{"compound": "VRb4S4", "space_group": "P42/nmc", "method": "r2SCAN+rVV10", "volume [Å^3/atom]": 31.8}